Relaxed structures from a DFT study of these cases:
- an O vacancy with added N near the interface of amorphous Al2O3 on SnO(001)
- an O vacancy near the interface of amorphous Al2O3 on SnO(001)

They can include metastable forms and reference structures, such as a clean host or a free molecule. Learned potentials proposed many of the starting structures, and made any amorphous part.

A periodic cell (Al50NO122Sn48, charge +3), relaxed in r2SCAN+rVV10:
221
Lattice="10.7281 0 0 0 10.7281 0 0 0 28.4067" pbc="T T T"
Sn 8.056 1.337 1.873
Sn 2.672 1.354 1.948
Sn 5.251 3.994 1.887
Sn 10.649 4.067 1.917
Sn 2.599 6.717 1.936
Sn 7.983 6.72 1.881
Sn 5.383 9.344 1.864
Sn 0.094 9.432 2
O 6.65 2.645 3.03
O 9.397 8.093 3.015
O 9.453 0.033 3.093
O 1.272 2.729 3.087
O 9.324 2.716 3.097
O 3.897 5.34 3.09
O 6.572 5.326 3.052
O 1.212 5.397 3.147
O 9.26 5.402 3.111
O 4.007 8.016 3.076
O 4.086 10.69 3.07
O 6.765 10.702 3.059
O 1.417 0.065 3.24
O 3.97 2.666 3.175
O 6.708 8.005 3.163
O 1.342 8.075 3.233
Sn 5.376 1.309 4.196
Sn 10.706 1.396 4.248
Sn 2.597 4.035 4.245
Sn 7.94 4.022 4.188
Sn 5.304 6.676 4.208
Sn 10.64 6.731 4.245
Sn 8.056 9.389 4.197
Sn 2.743 9.395 4.268
Sn 2.597 1.341 6.725
Sn 7.958 1.344 6.697
Sn 5.22 4 6.704
Sn 10.595 4.046 6.699
Sn 2.545 6.712 6.708
Sn 7.909 6.713 6.693
Sn 5.275 9.374 6.708
Sn 10.652 9.416 6.711
O 1.225 2.706 7.84
O 6.587 2.665 7.847
O 6.54 5.35 7.841
O 3.913 8.031 7.849
O 9.274 8.075 7.824
O 1.275 0.029 7.898
O 9.321 0.023 7.868
O 3.905 2.666 7.915
O 9.267 2.708 7.866
O 3.858 5.343 7.853
O 1.181 5.39 7.874
O 9.226 5.386 7.858
O 6.59 8.033 7.891
O 1.228 8.066 7.884
O 3.964 10.71 7.869
O 6.641 10.717 7.856
Sn 5.28 1.324 9.02
Sn 10.629 1.374 9.011
Sn 2.533 4.03 9.013
Sn 7.902 4.029 8.992
Sn 5.217 6.685 8.995
Sn 10.581 6.728 8.998
Sn 2.595 9.387 9.03
Sn 7.956 9.393 8.996
Sn 7.701 6.706 11.394
Sn 10.518 3.977 11.501
Sn 7.898 1.339 11.581
Sn 5.097 3.94 11.588
Sn 2.516 6.737 11.62
Sn 10.65 9.545 11.597
Sn 5.197 9.378 11.701
Sn 2.551 1.325 11.779
O 9.195 8.109 12.358
O 9.056 5.4 12.517
O 6.408 5.327 12.589
O 1.011 5.469 12.625
O 9.311 0.051 12.743
O 6.504 2.634 12.7
O 1.145 2.732 12.713
O 9.176 2.745 12.711
O 3.743 5.319 12.716
O 6.515 7.98 12.733
O 6.611 10.701 12.75
O 3.851 2.624 12.938
O 3.809 8.012 12.914
O 1.181 8.151 12.857
O 3.938 10.641 13.019
O 1.307 0.049 13.051
Sn 10.346 6.722 13.524
Sn 7.814 4.072 13.813
Sn 7.954 9.337 13.829
Sn 2.439 4.056 13.934
Sn 2.546 9.351 13.946
Sn 5.318 1.348 14.034
Sn 10.502 1.471 14.045
Sn 5.211 6.599 13.962
O 10.246 4.658 15.496
N 2.75 9.239 15.921
Al 10.124 7.203 16.015
O 1.173 6.657 16.122
O 10.276 8.861 16.395
Al 0.905 4.936 16.603
O 8.558 6.491 16.686
Al 9.084 4.763 16.827
Al 2.079 7.914 17.044
O 8.337 0.511 17.144
O 0.076 2.116 17.188
O 2.181 4.038 17.234
Al 3.361 10.356 17.266
O 8.143 3.391 17.372
O 5.343 4.41 17.443
Al 9.288 9.746 17.472
O 2.923 1.238 17.676
Al 9.198 1.958 17.747
Al 1.686 2.477 17.761
O 7.712 8.963 17.771
O 5.086 9.872 17.766
O 10.421 5.145 17.956
Al 6.776 10.658 18.01
Al 7.748 7.25 18.123
O 3.503 7.389 18.113
Al 6.497 3.348 18.162
O 6.15 1.647 18.508
O 6.06 7.01 18.503
O 1.063 7.524 18.511
Al 4.921 8.347 18.708
O 2.339 9.776 18.67
Al 5.288 5.42 18.853
O 10.068 9.864 19.069
Al 10.578 6.351 19.265
O 8.795 6.655 19.409
O 9 1.688 19.45
Al 2.605 6.602 19.496
Al 2.43 0.652 19.63
O 1.619 2.306 19.574
O 6.581 4.454 19.625
Al 0.917 9.012 19.688
O 7.086 10.54 19.801
O 1.292 5.454 20.054
O 4.017 5.668 20.109
Al 5.84 1.204 20.281
Al 8.915 10.497 20.319
O 3.979 0.982 20.444
O 5.083 8.785 20.451
Al 1.488 3.732 20.64
O 10.639 7.72 20.619
O 2.402 7.813 20.805
O 1.355 10.384 20.844
Al 9.395 2.449 20.937
O 5.644 2.727 21.224
Al 8.771 7.127 21.203
O 8.307 8.904 21.185
O 10.708 3.492 21.447
Al 6.659 4.297 21.425
Al 6.593 9.43 21.365
O 3.009 3.647 21.549
O 9.461 0.819 21.68
Al 4.016 2.226 21.747
O 8.249 3.57 21.676
O 7.224 6.239 21.715
Al 3.856 8.365 21.696
O 6.212 0.377 21.93
Al 0.858 6.862 21.905
Al 3.732 5.294 22.005
O 9.949 6.021 22.165
O 4.36 6.92 22.501
Al 1.48 9.911 22.533
O 2.023 5.734 22.71
Al 9.492 4.346 22.766
O 5.39 4.758 22.816
O 3.246 9.648 22.757
O 6.206 8.672 22.926
Al 6.085 6.763 22.973
O 0.884 8.283 23.05
O 3.753 1.532 23.342
Al 6.718 1.046 23.448
Al 9.848 1 23.409
O 0.738 0.325 23.625
O 9.836 2.735 23.75
O 8.272 0.379 23.945
O 6.648 2.707 23.961
Al 4.026 10.417 24.15
O 8.462 4.856 24.16
Al 2.029 5.286 24.447
Al 5.217 3.79 24.5
O 3.36 4.123 24.458
O 5.749 0.103 24.671
O 6.448 7.058 24.691
Al 6.25 8.867 24.746
Al 0.812 7.894 24.764
Al 3.084 2.29 24.876
O 0.423 4.763 24.979
Al 7.739 3.45 25.244
O 4.45 8.866 25.159
O 2.248 6.887 25.275
O 10.023 7.18 25.278
O 2.94 0.333 25.397
Al 10.572 3.017 25.37
O 1.44 2.29 25.475
Al 9.435 5.486 25.512
Al 1.028 0.466 25.556
O 0.788 9.373 25.624
Al 8.409 0.304 25.728
O 10.025 1.004 25.73
O 4.633 2.467 25.7
O 6.322 4.47 25.735
O 7.803 9.29 25.872
Al 6.398 6.151 26.207
Al 3.647 7.659 26.218
Al 5.63 1.174 26.293
O 7.341 1.591 26.301
O 9.212 3.772 26.267
Al 8.943 7.988 26.49
O 8.122 6.415 26.684
O 4.908 6.703 26.911
Al 3.19 10.468 27.114
O 2.716 8.72 27.376
Al 0.899 9.234 27.406
O 1.479 0.2 27.464
O 4.766 0.297 27.51
O 10.041 8.571 27.721

A periodic cell (Al50NO122Sn48, net moment 1 μB), relaxed in r2SCAN+rVV10:
221
Lattice="10.7281 0 0 0 10.7281 0 0 0 28.4067" pbc="T T T"
Sn 7.173 1.818 1.787
Sn 1.827 1.878 1.812
Sn 4.59 4.468 1.784
Sn 9.987 4.577 1.761
Sn 7.185 7.215 1.762
Sn 9.748 9.976 1.767
Sn 1.852 7.264 1.871
Sn 4.363 9.845 1.909
O 5.74 0.438 2.921
O 0.385 0.585 2.927
O 8.62 3.219 2.853
O 5.948 5.803 2.941
O 3.261 5.857 2.899
O 8.628 5.905 2.902
O 5.751 8.482 2.936
O 0.387 8.637 2.882
O 5.933 3.119 3.026
O 3.258 3.177 3.005
O 0.561 3.268 3.016
O 0.593 5.953 3.001
O 8.44 8.589 2.967
O 3.051 0.5 3.06
O 8.408 0.557 3.076
O 3.066 8.52 3.171
Sn 4.514 1.82 4.147
Sn 9.856 1.907 4.105
Sn 1.915 4.549 4.125
Sn 7.296 4.512 4.069
Sn 4.536 7.134 4.136
Sn 9.861 7.263 4.077
Sn 7.104 9.879 4.121
Sn 1.68 9.931 4.154
Sn 1.871 1.767 6.634
Sn 7.208 1.753 6.618
Sn 4.622 4.421 6.637
Sn 9.994 4.468 6.596
Sn 1.864 7.14 6.628
Sn 7.207 7.13 6.607
Sn 4.434 9.788 6.643
Sn 9.801 9.831 6.613
O 0.434 0.448 7.704
O 5.794 0.398 7.706
O 8.649 3.114 7.692
O 3.278 5.771 7.728
O 8.637 5.799 7.701
O 5.786 8.438 7.721
O 0.42 8.483 7.697
O 3.11 0.403 7.833
O 8.469 0.436 7.819
O 0.602 3.131 7.775
O 3.289 3.079 7.767
O 5.967 3.08 7.818
O 0.602 5.801 7.792
O 5.967 5.755 7.787
O 8.469 8.479 7.791
O 3.112 8.453 7.86
Sn 9.902 1.781 8.9
Sn 1.942 4.446 8.925
Sn 7.323 4.437 8.904
Sn 4.545 7.098 8.943
Sn 9.892 7.131 8.902
Sn 1.743 9.805 8.937
Sn 7.127 9.797 8.93
Sn 4.553 1.733 8.954
Sn 9.8 9.812 11.335
Sn 10.141 4.301 11.362
Sn 7.146 7.069 11.435
Sn 7.244 1.625 11.486
Sn 4.759 4.308 11.494
Sn 1.985 7.123 11.494
Sn 1.972 1.544 11.552
Sn 4.299 9.692 11.732
O 0.283 8.292 12.165
O 0.281 0.5 12.264
O 8.765 5.697 12.373
O 8.785 3.001 12.458
O 0.746 5.698 12.544
O 3.423 5.651 12.545
O 5.777 0.305 12.612
O 0.775 3.046 12.576
O 3.465 2.957 12.617
O 6.11 5.639 12.628
O 8.425 0.299 12.698
O 6.113 2.978 12.71
O 5.71 8.336 12.669
O 8.386 8.354 12.651
O 3.121 0.308 13.026
O 3.027 8.265 13.031
Sn 9.949 7.073 13.387
Sn 9.992 1.64 13.702
Sn 2.086 4.325 13.678
Sn 7.498 4.346 13.716
Sn 7.122 9.697 13.815
Sn 4.644 1.68 13.909
Sn 4.575 6.936 13.937
Sn 1.94 9.607 14.465
O 10.567 4.728 15.589
Al 10.507 6.709 15.925
O 1.645 6.394 16.132
N 3.182 9.014 16.071
O 10.632 8.344 16.516
Al 1.398 4.669 16.553
O 8.898 6.16 16.832
Al 9.516 4.509 16.986
Al 2.596 7.589 17.05
O 8.849 0.174 17.243
O 0.578 1.857 17.213
O 2.644 3.768 17.264
O 8.629 3.072 17.445
Al 3.837 10.047 17.394
Al 9.768 9.374 17.538
O 5.808 4.092 17.575
O 3.394 0.939 17.844
Al 9.711 1.641 17.771
Al 2.178 2.212 17.818
O 8.178 8.669 17.941
O 5.592 9.597 17.894
O 0.208 4.831 18.03
Al 7.283 10.349 18.1
Al 6.992 3.043 18.245
O 4.036 7.072 18.185
Al 8.232 6.953 18.252
O 6.661 1.347 18.61
O 1.633 7.228 18.596
O 6.557 6.713 18.669
Al 5.42 8.062 18.795
O 2.93 9.491 18.892
Al 5.793 5.123 18.955
O 10.608 9.565 19.117
Al 0.382 6.072 19.291
O 9.567 1.401 19.499
O 9.33 6.358 19.506
Al 3.119 6.32 19.555
Al 2.955 0.4 19.717
O 2.11 2.053 19.658
O 7.106 4.154 19.716
Al 1.459 8.738 19.762
O 7.626 10.275 19.906
O 1.806 5.176 20.161
O 4.52 5.363 20.207
Al 6.364 0.906 20.376
Al 9.464 10.214 20.362
O 5.62 8.5 20.55
O 4.501 0.708 20.562
Al 2.029 3.457 20.735
O 0.453 7.429 20.691
O 2.944 7.49 20.917
Al 9.955 2.163 20.984
O 1.839 10.11 20.964
O 8.862 8.614 21.248
O 6.192 2.425 21.332
Al 9.343 6.835 21.28
Al 7.147 9.136 21.432
Al 7.216 3.995 21.507
O 0.537 3.182 21.572
O 3.553 3.341 21.648
O 9.994 0.535 21.739
O 8.811 3.271 21.751
O 7.793 5.927 21.801
Al 4.398 8.061 21.78
Al 4.563 1.927 21.867
Al 1.425 6.546 21.946
O 6.743 0.068 22.03
Al 4.286 5 22.073
O 10.511 5.72 22.258
O 4.929 6.622 22.588
Al 2.025 9.597 22.625
O 2.582 5.414 22.787
Al 10.061 4.036 22.851
O 5.944 4.454 22.904
O 3.793 9.34 22.852
Al 6.658 6.465 23.047
O 6.81 8.359 22.998
O 1.434 7.962 23.12
Al 7.31 0.719 23.529
Al 10.423 0.685 23.451
O 4.306 1.212 23.457
O 1.291 0 23.738
O 10.387 2.398 23.865
O 8.871 0.05 24.035
O 7.219 2.383 24.025
O 9.043 4.526 24.251
Al 4.596 10.091 24.251
Al 2.591 4.939 24.513
Al 5.791 3.467 24.581
O 3.925 3.782 24.559
O 6.339 10.508 24.745
O 7.072 6.741 24.756
Al 1.379 7.556 24.824
Al 6.857 8.55 24.811
Al 3.662 1.95 25.004
O 0.999 4.408 25.068
O 5.056 8.516 25.172
Al 8.327 3.099 25.321
O 2.818 6.545 25.308
O 10.606 6.836 25.37
Al 0.415 2.655 25.486
O 3.528 10.718 25.531
O 2.021 1.943 25.611
Al 10.017 5.144 25.608
Al 1.613 0.11 25.706
O 1.36 9.022 25.709
O 5.225 2.145 25.795
O 6.916 4.135 25.803
Al 9.02 10.704 25.823
O 10.622 0.681 25.896
O 8.41 8.964 25.958
Al 4.246 7.301 26.207
Al 6.242 0.852 26.35
O 7.948 1.29 26.334
Al 6.999 5.817 26.262
O 9.788 3.441 26.361
Al 9.542 7.654 26.6
O 8.708 6.083 26.773
O 5.476 6.325 26.902
Al 3.817 10.087 27.278
O 3.345 8.33 27.352
Al 1.543 8.789 27.486
O 5.433 10.632 27.522
O 2.08 10.498 27.611
O 10.661 8.206 27.82

A periodic cell (Al50NO122Sn48, charge +1), relaxed in r2SCAN+rVV10:
221
Lattice="10.7281 0 0 0 10.7281 0 0 0 28.4067" pbc="T T T"
Sn 8.172 1.264 1.792
Sn 5.276 3.903 1.82
Sn 10.678 3.997 1.848
Sn 8.023 6.65 1.82
Sn 5.53 9.251 1.811
Sn 2.803 1.264 1.905
Sn 2.641 6.629 1.874
Sn 0.263 9.345 1.965
O 1.344 2.64 2.944
O 6.713 2.565 2.898
O 4.107 7.923 2.943
O 9.512 8.028 2.87
O 9.385 2.648 3.042
O 3.893 5.244 3.01
O 6.569 5.247 2.953
O 9.259 5.337 3.039
O 4.258 10.596 2.99
O 6.942 10.627 2.983
O 9.639 10.692 2.962
O 4.038 2.572 3.142
O 1.207 5.317 3.074
O 6.812 7.925 3.147
O 1.445 7.991 3.204
O 1.58 10.699 3.182
Sn 5.506 1.227 4.136
Sn 7.963 3.946 4.116
Sn 5.346 6.584 4.146
Sn 8.205 9.315 4.126
Sn 0.087 1.33 4.171
Sn 2.621 3.947 4.182
Sn 10.674 6.658 4.186
Sn 2.895 9.302 4.216
Sn 2.699 1.29 6.718
Sn 8.057 1.298 6.705
Sn 5.235 3.923 6.712
Sn 10.604 4.013 6.706
Sn 2.57 6.654 6.704
Sn 7.932 6.665 6.708
Sn 5.406 9.295 6.707
Sn 0.042 9.381 6.707
O 6.636 2.597 7.844
O 1.273 2.67 7.795
O 6.523 5.283 7.849
O 3.99 7.957 7.812
O 9.352 8.045 7.782
O 4.106 10.633 7.847
O 9.318 2.677 7.923
O 3.842 5.272 7.862
O 1.164 5.351 7.891
O 9.212 5.358 7.899
O 1.306 8.025 7.929
O 1.417 10.726 7.922
O 6.785 10.653 7.87
O 9.467 10.715 7.88
O 3.948 2.593 7.983
O 6.67 7.964 7.983
Sn 5.37 1.246 9.018
Sn 0.006 1.342 9.004
Sn 2.542 3.974 9.009
Sn 7.911 3.98 9.001
Sn 5.232 6.616 8.997
Sn 10.609 6.703 8.998
Sn 2.711 9.335 9.014
Sn 8.078 9.347 8.998
Sn 7.704 6.671 11.394
Sn 10.537 3.967 11.493
Sn 7.95 1.321 11.569
Sn 5.104 3.891 11.603
Sn 2.538 6.699 11.635
Sn 10.7 9.52 11.569
Sn 5.259 9.334 11.716
Sn 2.615 1.313 11.782
O 9.228 8.106 12.349
O 6.405 5.284 12.609
O 9.052 5.396 12.551
O 9.398 0.036 12.748
O 6.537 2.592 12.719
O 1.184 2.72 12.697
O 9.211 2.737 12.741
O 1.014 5.454 12.664
O 3.74 5.269 12.755
O 6.556 7.937 12.8
O 6.692 10.664 12.759
O 1.201 8.145 12.898
O 3.878 2.577 13.027
O 3.833 7.962 12.956
O 1.394 0.055 13.071
O 4.031 10.584 13.059
Sn 10.356 6.727 13.515
Sn 7.83 4.044 13.816
Sn 8.017 9.316 13.819
Sn 2.592 9.334 13.946
Sn 10.558 1.446 14.018
Sn 2.442 4.02 13.95
Sn 5.231 6.554 13.982
Sn 5.379 1.302 14.051
O 10.234 4.686 15.53
N 2.718 9.271 15.941
Al 10.094 7.214 15.996
O 1.151 6.678 16.152
O 10.274 8.849 16.47
Al 0.887 4.965 16.631
O 8.522 6.511 16.695
Al 9.056 4.787 16.834
Al 2.03 7.956 17.053
O 8.311 0.539 17.174
O 0.044 2.161 17.242
O 2.147 4.098 17.343
Al 3.319 10.389 17.273
O 8.111 3.424 17.408
O 5.294 4.439 17.463
Al 9.257 9.767 17.487
O 2.882 1.27 17.714
Al 9.163 1.989 17.775
Al 1.653 2.518 17.802
O 7.674 8.993 17.78
O 5.048 9.912 17.787
O 10.38 5.176 17.982
Al 6.742 10.689 18.015
Al 7.711 7.276 18.12
O 3.465 7.425 18.131
Al 6.459 3.386 18.174
O 6.115 1.684 18.521
O 6.021 7.043 18.514
O 1.037 7.553 18.543
Al 4.881 8.381 18.715
O 2.298 9.809 18.688
Al 5.238 5.458 18.862
O 10.028 9.901 19.091
Al 10.535 6.387 19.277
O 8.753 6.701 19.421
O 8.957 1.714 19.481
Al 2.556 6.644 19.507
Al 2.391 0.681 19.641
O 1.579 2.332 19.614
O 6.535 4.496 19.637
Al 0.877 9.047 19.703
O 7.044 10.572 19.81
O 1.246 5.499 20.088
O 3.97 5.707 20.122
Al 5.797 1.24 20.287
Al 8.877 10.544 20.335
O 3.939 1.015 20.456
O 5.04 8.821 20.459
O 10.594 7.761 20.638
Al 1.443 3.774 20.654
O 2.359 7.851 20.826
O 1.312 10.417 20.86
Al 9.355 2.481 20.965
O 5.596 2.765 21.228
Al 8.729 7.171 21.211
O 8.265 8.947 21.203
Al 6.611 4.335 21.434
Al 6.55 9.471 21.369
O 10.662 3.537 21.458
O 2.964 3.69 21.56
O 9.425 0.853 21.708
O 8.202 3.61 21.682
O 7.179 6.282 21.723
Al 3.814 8.409 21.709
Al 3.968 2.265 21.752
O 6.171 0.419 21.932
Al 0.814 6.903 21.922
Al 3.682 5.338 22.015
O 9.901 6.063 22.179
O 4.313 6.961 22.51
Al 1.432 9.946 22.549
O 1.979 5.778 22.727
Al 9.443 4.39 22.777
O 5.341 4.799 22.817
O 3.2 9.693 22.766
O 6.153 8.713 22.926
Al 6.037 6.804 22.978
O 0.837 8.321 23.075
O 3.697 1.578 23.345
Al 9.802 1.037 23.449
Al 6.663 1.089 23.454
O 0.697 0.361 23.637
O 9.787 2.781 23.75
O 8.212 0.415 23.947
O 6.593 2.753 23.954
O 8.403 4.896 24.161
Al 3.967 10.456 24.173
Al 5.162 3.834 24.503
O 3.308 4.171 24.465
Al 1.98 5.339 24.467
O 5.69 0.149 24.668
O 6.392 7.097 24.691
Al 6.186 8.906 24.748
Al 0.755 7.948 24.799
Al 3.029 2.329 24.882
O 0.366 4.816 24.979
O 4.392 8.903 25.148
Al 7.681 3.483 25.254
O 2.191 6.936 25.298
O 9.959 7.229 25.282
O 2.892 0.392 25.412
Al 10.52 3.072 25.37
O 1.382 2.34 25.468
Al 9.367 5.537 25.518
Al 0.977 0.505 25.578
Al 8.349 0.339 25.733
O 9.964 1.046 25.693
O 4.582 2.514 25.696
O 6.266 4.513 25.734
O 0.74 9.419 25.662
O 7.72 9.333 25.855
Al 6.332 6.194 26.212
Al 3.582 7.731 26.246
Al 5.579 1.223 26.293
O 7.29 1.648 26.278
O 9.157 3.816 26.264
Al 8.863 8.039 26.487
O 8.059 6.455 26.666
O 4.843 6.751 26.898
Al 3.121 10.554 27.163
O 1.401 0.289 27.448
O 2.665 8.806 27.387
O 4.729 0.334 27.49
Al 0.818 9.314 27.485
O 9.92 8.69 27.692

A periodic cell (Al50NO122Sn48, charge -1), relaxed in HSE06+D3(BJ):
221
Lattice="10.7281 0 0 0 10.7281 0 0 0 28.4067" pbc="T T T"
Sn 7.178 1.819 1.823
Sn 1.823 1.919 1.849
Sn 4.618 4.492 1.809
Sn 10.007 4.583 1.796
Sn 7.171 7.211 1.792
Sn 9.701 9.988 1.812
Sn 1.823 7.326 1.892
Sn 4.313 9.886 1.931
O 3.27 5.921 2.847
O 5.702 0.444 2.921
O 0.35 0.62 2.908
O 8.652 3.207 2.859
O 8.646 5.896 2.909
O 5.686 8.489 2.893
O 0.334 8.668 2.909
O 5.967 3.124 3.046
O 3.293 3.226 3.018
O 5.963 5.809 2.984
O 0.609 5.994 3.008
O 8.382 8.577 3.001
O 3.017 0.546 3.088
O 8.376 0.545 3.121
O 0.594 3.303 3.06
O 3.015 8.577 3.181
Sn 9.856 1.918 4.132
Sn 7.318 4.512 4.096
Sn 1.944 4.601 4.134
Sn 4.513 7.163 4.13
Sn 9.842 7.269 4.102
Sn 7.052 9.877 4.139
Sn 4.517 1.848 4.169
Sn 1.64 9.973 4.176
Sn 7.217 1.756 6.65
Sn 10.027 4.484 6.633
Sn 7.189 7.13 6.641
Sn 9.746 9.846 6.642
Sn 1.877 1.8 6.662
Sn 4.657 4.438 6.67
Sn 1.846 7.17 6.658
Sn 4.382 9.802 6.665
O 5.759 0.398 7.694
O 0.398 0.474 7.676
O 8.694 3.115 7.702
O 3.298 5.801 7.72
O 8.659 5.804 7.712
O 5.727 8.438 7.713
O 0.362 8.51 7.706
O 3.333 3.106 7.785
O 6.011 3.081 7.85
O 0.646 3.157 7.82
O 0.624 5.83 7.832
O 5.987 5.759 7.84
O 8.411 8.48 7.829
O 3.071 0.43 7.871
O 8.434 0.437 7.877
O 3.054 8.479 7.905
Sn 9.912 1.79 8.912
Sn 7.356 4.438 8.925
Sn 1.978 4.477 8.942
Sn 9.877 7.146 8.918
Sn 1.693 9.834 8.941
Sn 7.071 9.799 8.942
Sn 4.561 1.741 8.964
Sn 4.526 7.116 8.956
Sn 10.164 4.305 11.392
Sn 9.794 9.833 11.362
Sn 7.266 1.619 11.513
Sn 4.782 4.315 11.536
Sn 1.961 7.15 11.537
Sn 7.132 7.068 11.486
Sn 1.991 1.551 11.593
Sn 4.28 9.708 11.76
O 0.239 8.306 12.212
O 0.282 0.517 12.273
O 8.78 5.685 12.406
O 8.825 2.993 12.487
O 5.771 0.305 12.615
O 0.819 3.058 12.607
O 0.753 5.718 12.587
O 3.429 5.658 12.572
O 3.507 2.975 12.685
O 6.157 2.971 12.741
O 6.122 5.637 12.69
O 5.663 8.345 12.698
O 8.425 0.287 12.757
O 8.332 8.311 12.75
O 3.127 0.31 13.099
O 2.987 8.265 13.091
Sn 9.931 7.067 13.417
Sn 10.004 1.638 13.721
Sn 2.108 4.343 13.696
Sn 7.524 4.335 13.738
Sn 7.095 9.7 13.846
Sn 4.678 1.678 13.937
Sn 4.552 6.948 13.96
Sn 1.944 9.619 14.49
O 10.568 4.723 15.633
Al 10.502 6.697 15.947
N 3.17 9.019 16.114
O 1.643 6.396 16.171
Al 1.411 4.668 16.552
O 10.614 8.319 16.572
O 8.894 6.141 16.872
Al 9.534 4.503 17.033
Al 2.596 7.59 17.073
O 8.846 0.163 17.289
O 0.57 1.826 17.271
O 2.627 3.743 17.276
Al 3.831 10.038 17.43
O 8.643 3.072 17.511
O 5.814 4.08 17.616
Al 9.762 9.362 17.579
Al 9.706 1.627 17.821
Al 2.166 2.2 17.849
O 3.382 0.927 17.885
O 5.594 9.596 17.928
O 8.172 8.662 17.98
O 0.225 4.835 18.065
Al 7.284 10.341 18.136
O 4.043 7.071 18.213
Al 6.998 3.04 18.289
Al 8.237 6.947 18.278
O 6.669 1.344 18.65
O 1.649 7.231 18.63
O 6.561 6.707 18.694
Al 5.425 8.057 18.815
O 2.94 9.488 18.932
Al 5.794 5.122 18.981
O 10.609 9.56 19.151
Al 0.392 6.08 19.311
O 9.57 1.375 19.548
O 9.341 6.364 19.53
Al 3.122 6.334 19.58
Al 2.961 0.4 19.74
O 2.119 2.054 19.69
O 7.095 4.154 19.754
Al 1.464 8.742 19.785
O 7.628 10.269 19.937
O 1.814 5.188 20.193
O 4.515 5.362 20.221
Al 6.362 0.897 20.405
Al 9.47 10.215 20.39
O 4.503 0.713 20.585
O 5.628 8.493 20.567
O 0.463 7.432 20.712
Al 2.036 3.463 20.751
O 2.955 7.489 20.947
Al 9.967 2.142 21.024
O 1.847 10.106 20.984
Al 9.354 6.834 21.297
O 8.865 8.609 21.271
O 6.2 2.412 21.36
Al 7.154 9.133 21.442
Al 7.221 3.983 21.534
O 0.539 3.188 21.573
O 3.56 3.341 21.66
O 10.012 0.52 21.773
O 8.818 3.262 21.758
O 7.81 5.919 21.824
Al 4.413 8.057 21.799
Al 4.568 1.929 21.884
O 6.737 0.057 22.047
Al 1.439 6.537 21.951
Al 4.292 4.998 22.077
O 10.522 5.717 22.262
O 4.941 6.613 22.59
Al 2.036 9.578 22.635
Al 10.069 4.035 22.842
O 2.595 5.409 22.799
O 5.944 4.447 22.91
O 3.803 9.333 22.866
Al 6.665 6.465 23.045
O 6.807 8.352 22.999
O 1.448 7.946 23.131
Al 7.3 0.715 23.538
Al 10.432 0.668 23.493
O 4.311 1.209 23.467
O 1.304 10.709 23.741
O 10.401 2.394 23.85
O 8.857 0.045 24.027
O 7.22 2.379 24.027
O 9.055 4.515 24.243
Al 4.597 10.085 24.265
Al 2.604 4.931 24.52
Al 5.79 3.455 24.584
O 3.929 3.768 24.568
O 7.076 6.739 24.747
O 6.337 10.501 24.749
Al 1.393 7.541 24.83
Al 6.855 8.543 24.807
Al 3.667 1.933 25.014
O 1.011 4.401 25.065
O 5.061 8.51 25.169
Al 8.332 3.098 25.307
O 2.831 6.533 25.315
O 10.617 6.821 25.358
Al 0.426 2.656 25.462
O 3.538 10.721 25.541
O 2.02 1.93 25.604
Al 10.024 5.134 25.598
Al 1.621 0.091 25.705
O 1.385 9.004 25.707
O 10.617 0.655 25.835
O 5.231 2.141 25.798
O 6.923 4.132 25.79
Al 9.008 10.689 25.809
O 8.409 8.951 25.935
Al 7.005 5.813 26.248
Al 4.253 7.305 26.212
O 7.948 1.273 26.33
O 9.796 3.426 26.341
Al 6.242 0.845 26.353
Al 9.547 7.645 26.576
O 8.716 6.074 26.747
O 5.484 6.321 26.882
Al 3.812 10.088 27.312
O 3.354 8.33 27.354
Al 1.545 8.778 27.494
O 5.432 10.628 27.517
O 2.068 10.492 27.594
O 10.652 8.213 27.783
